formula	space group	system	method	remark	result
amorphous SiO2 with 4.1 OH per nm²	-	reaction C2H3O2* + H2O → AcOH + OH* at a full inhibitor layer of acetic acid (bound by AcOH + OH* → C2H3O2* + H2O; 3.4 per nm²), 1.45 nm² cell	r²SCAN+rVV10	this method missed its lab check on layers' densities and losses; one patch of a glass that a learned potential made; the saddle covers only part of the step; the slab has a lower form	energy barrier with respect to the adsorbed state 0.53 eV; apparent barrier (transition state vs. separated reactants) -0.09 eV
the gas-phase addition MoO2Br2 + SiH4 → Mo(SiH3O)(OH)Br2	-	-	transition-state theory with Eckart tunneling on CCSD(T)//ωB97X-D3(BJ)	not checked against measurements; needs a change of spin, so may be far slower; may be far slower at low pressure; a path in another spin may be far faster; its basis overbinds saddles with such heavy atoms, so the barrier is probably too low	base-10 logarithm of the bimolecular rate constant in cm³ molecule⁻¹ s⁻¹ for the singlet path at 100 °C in the high-pressure limit -36.6; base-10 logarithm of the bimolecular rate constant in cm³ molecule⁻¹ s⁻¹ for the singlet path at 200 °C in the high-pressure limit -31.9; base-10 logarithm of the bimolecular rate constant in cm³ molecule⁻¹ s⁻¹ for the singlet path at 300 °C in the high-pressure limit -28.7; base-10 logarithm of the bimolecular rate constant in cm³ molecule⁻¹ s⁻¹ for the singlet path at 400 °C in the high-pressure limit -26.4
monoclinic HfO2	P21/c	La on Hf's site, charge +1, spin 1, about C1 symmetry, nucleus: O with 2 Hf at 2.04 to 2.22 Å, 1 O at 2.29 Å and 1 La at 2.34 Å, with the most spin, mean of 2 alike	DD-PBE0 on HSE06 geometries	a lower, rearranged state exists	Fermi contact hyperfine coupling a_iso of ¹⁷O -28.4 MHz; oxygen-17 anisotropic hyperfine constant b, defined by A∥ = a + 2b -40.0 MHz; ¹⁷O CQ -8.45 MHz; ∫(ρ↑ − ρ↓) dV over the atom's Voronoi cell 0.496 electrons
vacuum-separated Hf0.5Zr0.5O2 (111) slab containing 5 cation layers and constructed from the monoclinic structure (space group P21/c)	-	Hf and Zr in alternate planes, with 1 H2O taken up on each face per 49 Å² cell	r²SCAN on r²SCAN+rVV10 geometries	the same calculation in r2SCAN+rVV10 missed its lab check	specific surface energy (mean of both faces, relative to the crystal and free H2O at 0 K) 0.86 J m⁻²; average adsorption energy E_ads per H2O molecule, referenced to the clean slab (negative if favourable) -1.669 eV
Cl–Si(111) (one Si–Cl bond per surface Si)	-	band of the Si-Cl stretch of Cl bonded to Si (mixed with the motion of the slab's own bonds; one mode per cell), 1.2 nm² cell	GGA-PBEsol	not checked against measurements	out-of-plane IR intensity per cell 70 km/mol
(001) rs-MgO/rs-CaO SL	-	2 and 2 cation planes in turn, stress-free	HSE06 on r²SCAN+rVV10 geometries	not checked against measurements	energy relative to 0.5 rock-salt MgO + 0.5 rock-salt CaO 228.3 meV per formula unit
amorphous phase of In-Ga-Zn-O with 1:3:2 cation stoichiometry	-	O atom (neighbours Ga at 1.87 Å (which has 4 O), In at 2.08 Å (5 O), In at 2.48 Å (6 O)), defect-free, quenched sample 1, 1 eV broadening, energy scale calibrated to ZnO's measured peak	LAK with a full core hole on r²SCAN geometries	such values missed their lab check; a learned potential made the glass	E_onset (O K-edge, σ = 0.25 Mb) 531.23 eV; E_centroid (O K-edge XAS, 528–548 eV) 538.23 eV; energy of the 1st of 2 peaks in the oxygen K-edge X-ray absorption spectrum 533.3 eV; energy of the 2nd of 2 maxima in the oxygen K-edge X-ray absorption spectrum 540.1 eV
gaseous Ta(NH2)3	-	name: triamidotantalum	ωB97M-V//ωB97X-D3(BJ)	-	change in cation energy upon geometry optimization from the neutral structure -0.33 eV
[Sc(H2O)7]3+ + NO3- = [Sc(NO3)(H2O)5]2+ + 2 H2O (aqueous)	-	ligand, in any protonation state: nitrate	r²SCAN-D4/SMD//B3LYP-D4 with 12 explicit outer waters	the same calculation in ωB97M-V/SMD missed its lab check; the method's mean absolute error on like measurements is 1.9 log units; a species may have a lower form	log K for binding at 25 °C 4.0
anatase TiO2 with 1 Sr for Ti and 2 interstitial H in 8 formula units	-	lowest arrangement found, stress-free, space group P2, the ideal anatase cell's axes a ≤ b	r²SCAN+rVV10	this method missed its lab check	soft-mode frequency ωs in the a direction 262 1/cm; soft phonon frequency for polarization along b 262 1/cm; ω_soft (E ∥ c) 258 1/cm; a-axis soft-mode contribution normalized to the a-axis ionic dielectric constant 0.17; soft-mode fraction of the ionic dielectric tensor component ε_ion,bb 0.17; c-axis soft-mode contribution normalized to the c-axis ionic dielectric constant 0.16
uncovered (111) face of rhodium	-	O atom (in O2; bonded to O, and to 2 Rh of the surface) of reacted O3 (split into O (on Rh) and O2 (on Rh)), coverage 1.01 per nm²	PBEsol ΔSCF on r²SCAN+rVV10 geometries	other products may be lower	BE(O 1s) relative to the Fermi edge with single-line experimental calibration 531.64 eV
zincblende GaP	No. 216	Vac_Ga center, charge -1, spin 1, about C3v symmetry, nucleus: P with 4 Ga at 2.36 to 2.39 Å, 3.91 Å from the atom with the most spin, mean of 6 alike	DD-PBE0 on HSE06 geometries	-	∫(ρ↑ − ρ↓) dV over the atom's Voronoi cell 0.041 electrons